Calculated properties

Pb4BaTe2S3 (No. 44) by HSE06 => calculated band gap 1.18 eV